Computed values

Formula; Theory; Result
C atom adsorbed on the Co/Si-terminated (110) surface of CoSi2; rev-vdW-DF2; "shortest C–Si bond length between adsorbate and surface 1.81 angstrom; shortest C–Co bond length between adsorbate and surface 1.92 angstrom"
CH2C adsorbed on the (110) facet of tetragonal-phase MoSi2 terminated by molybdenum and silicon; rev-vdW-DF2; "shortest C–Si bond length between adsorbate and surface 1.88 angstrom; shortest C–Mo bond length between adsorbate and surface 2.29 angstrom; C–C bond distance in the adsorbate 1.41 angstrom; intra-adsorbate C–H bond length 1.09 angstrom"
CH2N adsorbed on the Ni/Si-terminated NiSi(111) surface; rev-vdW-DF2; "shortest C–Si bond length between adsorbate and surface 1.98 angstrom; shortest N–Si bond length between adsorbate and surface 1.78 angstrom; intra-adsorbate C–H bond length 1.10 angstrom; intra-adsorbate C–N bond length 1.48 angstrom"
cyclo[CH2CH2CHCHCH] adsorbed on Si-terminated C49-TiSi2(021) (axes a < c < b); rev-vdW-DF2; "shortest C–Si bond length between adsorbate and surface 1.93 angstrom; maximum C-C bond length within the adsorbate 1.55 angstrom"